Simulation summary

Compound & Case & Functional & Remark & ¹⁷O NMR quadrupolar coupling parameter C_Q [MHz] & Asymmetry parameter of the nuclear quadrupole interaction \\
\hline
am-InGaZnO4 & O atom (neighbours Zn at 1.88 Å (which has 4 O), Zn at 2.02 Å (4 O), Zn at 2.02 Å (4 O), In at 2.30 Å (4 O); 2.54 Å from the defect) at an O vacancy holding two H (charge 0; as two H on metals; the missing O was bonded to 2 In, 1 Ga and 1 Zn; nearest metals In at 2.1 Å, Zn at 2.2 Å, Ga at 2.3 Å, In at 2.6 Å and Zn at 3.0 Å) & HSE06 on r2SCAN geometries & such values missed their lab check; a learned potential made the glass & 3.31 & 0.76 \\